{"formula": "In2LaMgZn", "sg": "I-4m2, tetragonal", "case": "v_Mg⁰, 25-atom cell", "xc": "SOGGA", "DOS near E_F (about ±0.4 eV) [states/eV per atom]": 0.467}